Simulation summary

At the harmonic transition-state theory on rev-vdW-DF2 level, the reaction Rh(CH2CHCHCH2)(Cp)* + O* → Rh(cyclo[CCHCHCHCH])(CH2CHCHCH2)* + OH* on Rh(100) (remark: this method missed its lab check on barriers; an adsorbate's ring lies on the surface, and has nearly left its metal; a lower path, on which other bonds change too, may exist) shows a log10 of the forward rate constant in s⁻¹ at 200 °C, per site at unit coverages of -4.4, a log10 of the forward rate constant in s⁻¹ at 300 °C, per site at unit coverages of -1.5, a log10 of the forward rate constant in s⁻¹ at 400 °C, per site at unit coverages of 0.6 and a base-10 logarithm of the per-site reverse rate constant in s⁻¹ at 300 °C and unit coverages of -7.1.
According to harmonic transition-state theory on optB88-vdW//rev-vdW-DF2, the reaction MoCp2Cl2* + H* → MoCp2Cl* + HCl* on Mo(110) (remark: the same calculation in rev-vdW-DF2 missed its lab check on barriers; the barrier may be far too high, as the path may not begin at the reactant's lowest pose; the path's real top is probably higher; probably too high; only an estimate, as no saddle converged) has a log10 of the forward rate constant in s⁻¹ at 200 °C, per site at unit coverages of -19.4, a log10 of the forward rate constant in s⁻¹ at 300 °C, per site at unit coverages of -13.3 and a log10 of the forward rate constant in s⁻¹ at 400 °C, per site at unit coverages of -9.1.
At the harmonic transition-state theory on optB88-vdW//rev-vdW-DF2 level, the reaction Ru(hfac)2(CO)2* → Ru(hfac)(CO)2* + hfac* on Ru(0001) (hfac: hexafluoroacetylacetonate) (remark: the same calculation in rev-vdW-DF2 missed its lab check on barriers; the saddle is mainly another motion than the bond's breaking) shows a log10(k1/s⁻¹), forward step, T = 200 °C of 1.4, a log10(k1/s⁻¹), forward step, T = 300 °C of 3.6, a log10(k1/s⁻¹), forward step, T = 400 °C of 5.2, a base-10 logarithm of the per-site reverse rate constant in s⁻¹ at 300 °C and unit coverages of -10.0 and a log10 of the reaction probability per incident gas molecule at 300 °C of 0.0.
At the harmonic transition-state theory on rev-vdW-DF2 level, Ir(acac)(CO)2* → Ir(acac)(CO)* + CO* (acac = acetylacetonate) on Ir(211) with a preadsorbed CH3 layer of 6.6 per nm² (1.82 nm² cell, acac: acetylacetonate) (remark: this method missed its lab check on clean surfaces' barriers; may be too fast, as any rise to the separated fragments isn't counted) shows a log10(k1/s⁻¹), forward step, T = 200 °C of 11.9, a log10(k1/s⁻¹), forward step, T = 300 °C of 12.1, a log10(k1/s⁻¹), forward step, T = 400 °C of 12.2 and a log10(reaction probability per collision from the gas) at 300 °C, site blocking by the layer ignored of 0.0.
According to harmonic transition-state theory on RPBE//rev-vdW-DF2, the surface reaction Hf(NH2)Br3(ads) → Hf(HBr)(NH)Br2(ads) on HfN(100) with Hf/N termination has a log10(k1/s⁻¹), forward step, T = 200 °C of -13.8, a log10(k1/s⁻¹), forward step, T = 300 °C of -8.9, a log10(k1/s⁻¹), forward step, T = 400 °C of -5.4 and a base-10 logarithm of the reverse reaction rate constant in s⁻¹ at 300 °C of 13.1.
At the harmonic transition-state theory on RPBE//rev-vdW-DF2 level, dissociation of adsorbed Al(CH3)3F into adsorbed Al(CH3)2F and CH3 on the Al-terminated (110) surface of D0₂₃ ZrAl3 (remark: no saddle was found on the path) shows a log10(k1/s⁻¹), forward step, T = 200 °C of 10.3, a log10(k1/s⁻¹), forward step, T = 300 °C of 10.8, a log10(k1/s⁻¹), forward step, T = 400 °C of 11.2 and a base-10 logarithm of the per-site reverse rate constant in s⁻¹ at 300 °C and unit coverages of 6.9.
At the harmonic transition-state theory on optB88-vdW//rev-vdW-DF2 level, the reaction Al(acac)I2* → Al(acac)I* + I* on Al-terminated NiAl(100) (acac: acetylacetonate) (remark: the same calculation in rev-vdW-DF2 missed its lab check on barriers; the barrier may be too low, as DFT didn't follow the whole path) shows a log10(k1/s⁻¹), forward step, T = 200 °C of 7.6, a log10(k1/s⁻¹), forward step, T = 300 °C of 8.3, a log10(k1/s⁻¹), forward step, T = 400 °C of 8.8, a base-10 logarithm of the per-site reverse rate constant in s⁻¹ at 300 °C and unit coverages of 4.6 and a log10 of the reaction probability per incident gas molecule at 300 °C of 0.0.
According to harmonic transition-state theory on r²SCAN+rVV10//rev-vdW-DF2, the reaction AlHCl2* → AlCl2* + H* on Al/Ru-terminated RuAl(110) (remark: the same calculation in rev-vdW-DF2 missed its lab check on barriers; the slab's lower magnetic state isn't used) has a log10(k1/s⁻¹), forward step, T = 200 °C of 12.7, a log10(k1/s⁻¹), forward step, T = 300 °C of 12.8, a log10(k1/s⁻¹), forward step, T = 400 °C of 12.9 and a log10 of the reaction probability per incident gas molecule at 300 °C of 0.0.